Relaxed structures from a DFT study of F on O's site next to F on O's site in TiO2 (P42/mnm)

They can include metastable forms, forms that only their symmetry keeps from distorting, and reference structures, such as a clean host or a free molecule. Many lattices were held, and may come from another functional. Learned potentials proposed many of the starting structures, and made any amorphous part.

A supercell with the defect (2 F, 94 O and 48 Ti atoms, charge +1, net moment 1 μB), relaxed in HSE06:
144
Lattice="0 9.1924 8.8595 9.1924 0 -8.8595 0 9.1924 -8.8595" pbc="T T T"
O 7.785 7.783 -14.773
Ti 9.184 9.139 -14.769
O 8.291 10.082 -13.289
Ti 6.872 11.506 -13.202
O 7.792 7.784 -11.821
Ti 4.58 9.185 -11.786
Ti 9.126 9.172 -11.846
O 6 10.597 -11.818
O 7.783 12.38 -11.82
Ti 6.933 6.908 -10.38
O 5.512 8.312 -10.352
O 3.712 10.1 -10.353
O 8.292 5.496 -10.331
O 8.301 10.089 -10.34
Ti 6.901 11.493 -10.306
O 5.488 12.899 -10.341
O 8.286 14.675 -10.346
Ti 9.18 0.037 -8.856
O 7.764 3.177 -8.858
Ti 4.731 4.713 -8.86
O 6.012 6.019 -8.862
O 3.231 7.816 -8.934
O 7.795 7.799 -8.859
Ti 4.593 9.17 -8.851
Ti 9.176 9.151 -8.865
O 1.407 10.594 -8.862
O 6.01 10.605 -8.864
O 7.786 12.383 -8.862
O 7.791 16.978 -8.862
O 8.285 0.907 -7.393
O 5.497 3.691 -7.395
O 3.715 5.467 -7.396
O 8.29 5.498 -7.385
Ti 2.295 6.886 -7.393
O 0.879 8.312 -7.387
O 5.494 8.303 -7.382
O 3.706 10.083 -7.383
O 8.302 10.091 -7.381
Ti 2.267 11.522 -7.405
Ti 6.925 11.477 -7.403
O 5.489 12.9 -7.38
O 8.303 14.681 -7.386
Ti 6.915 16.106 -7.395
Ti 6.998 2.398 -7.294
Ti 6.946 6.885 -7.342
O 6.006 1.414 -5.925
O 3.18 3.181 -5.92
O 7.801 3.206 -5.903
Ti 4.528 4.528 -5.923
O 6.006 6.011 -5.911
O 7.789 7.789 -5.904
Ti 4.577 9.188 -5.934
Ti 9.142 9.154 -5.877
O 1.411 10.598 -5.906
O 6.002 10.597 -5.907
O 3.194 12.386 -5.911
O 7.78 12.375 -5.904
Ti 4.616 13.779 -5.925
O 5.996 15.188 -5.913
O 1.376 5.973 -5.835
O 3.228 7.827 -5.846
Ti 2.35 6.911 -4.492
Ti 2.337 11.461 -4.507
Ti 6.86 11.496 -4.506
O 3.706 0.907 -4.439
Ti 2.321 2.278 -4.351
O 5.486 3.696 -4.435
O 3.706 5.484 -4.437
O 8.3 5.488 -4.433
Ti 6.806 6.869 -4.422
O 0.884 8.304 -4.433
O 5.506 8.306 -4.41
O 3.714 10.111 -4.418
O 8.293 10.079 -4.431
O 0.898 12.898 -4.437
O 5.485 12.886 -4.428
O 3.705 14.679 -4.423
O 8.285 14.669 -4.422
Ti 6.812 16.047 -4.439
Ti 2.375 16.115 -4.391
O 5.496 17.491 -4.446
O 3.189 3.196 -2.954
Ti 0.051 4.627 -2.982
O 5.992 6.001 -2.952
Ti 9.174 9.154 -2.955
O 1.396 10.581 -2.965
O 7.796 12.395 -2.956
Ti 0.041 13.841 -2.952
O 1.405 15.189 -2.971
O 3.205 16.991 -2.972
Ti 4.6 4.606 -2.939
O 1.395 5.994 -2.938
O 3.187 7.786 -2.932
O 7.787 7.785 -2.945
Ti 4.665 9.241 -2.931
O 6.007 10.608 -2.935
O 3.179 12.375 -2.938
Ti 4.516 13.735 -2.931
O 6.005 15.204 -2.947
Ti 2.274 6.909 -1.555
Ti 2.194 11.397 -1.572
Ti 6.991 11.591 -1.565
Ti 2.294 2.31 -1.453
O 0.89 3.695 -1.473
O 3.701 5.486 -1.478
Ti 6.933 6.894 -1.47
O 0.892 8.297 -1.473
O 5.489 8.311 -1.463
O 3.695 10.095 -1.46
O 8.288 10.098 -1.469
O 0.893 12.867 -1.48
O 5.495 12.887 -1.465
O 3.71 14.664 -1.468
O 0.885 17.497 -1.477
Ti 2.272 16.091 -1.404
O 1.367 15.153 -0.072
O 3.188 3.189 0
Ti 4.607 4.63 0.001
Ti 0.05 4.661 -0.008
O 1.393 5.988 0.008
O 5.999 6.006 0.001
O 3.18 7.774 0.003
Ti 4.46 9.072 -0.002
O 1.422 10.609 0.001
F 5.977 10.578 0.001
F 3.211 12.4 -0.001
Ti 0.025 13.774 0.011
O 0.893 3.693 1.476
O 3.701 5.486 1.477
Ti 2.27 6.889 1.533
O 0.893 8.295 1.475
O 5.491 8.308 1.466
O 3.694 10.095 1.464
O 0.903 12.883 1.469
Ti 2.204 11.389 1.568
O 1.4 5.996 2.947
O 3.183 7.779 2.945
Ti 4.672 9.257 2.943
Ti 0.05 4.632 3
O 1.393 10.584 2.959
Ti 0.021 13.834 2.963
O 0.887 8.302 4.431
O 0.889 12.885 4.442
O 1.41 10.596 5.907
